Computed values

TaMo2CN2 in Cm, -1.6% biaxial strain in the (100) plane; PET-OMat-S (machine-learned potential); E_strain 12.47 meV/atom; direction-averaged in-plane stress σip (positive for tension) -12.05 GPa
InGaP2 in P3m1, +1% uniaxial strain along [0001]; GFN1-xTB (tight binding); E_strain 0.953 meV/atom; σ_uniaxial (tensile > 0) 1.264 GPa
Ta10Ge3Si3 in Fmm2, +2% uniaxial strain along [100], other dimensions held; PET-OMat-S (machine-learned potential); E_strain 7.413 meV/atom; σ_uniaxial (tensile > 0) 7.028 GPa
TaNb2VC2 in Cm, +1.2% uniaxial strain along [100]; MACE-MPA-0 (machine-learned potential); E_strain 0.904 meV/atom; σ_uniaxial (tensile > 0) 1.923 GPa
CrO6W in Cmm2, applied [010]–[001] shear of +3.6%; GGA-PBE; E_strain 2.503 meV/atom; shear stress 1.632 GPa
MoSe2Te2W in P-6m2, uniaxially strained by +2% along [11-20]; DFT-LDA; E_strain 3.821 meV/atom; σ_uniaxial (tensile > 0) 2.949 GPa
CoCuNi in Imm2, applied [010]–[100] shear of +1.2%; EAM (force field); E_strain 0.539 meV/atom; shear stress 1.277 GPa
GeSeSnTe in Amm2, (001) plane strained biaxially by -1.5%; SevenNet-l3i5 (machine-learned potential); E_strain 4.783 meV/atom; direction-averaged in-plane stress σip (positive for tension) -1.830 GPa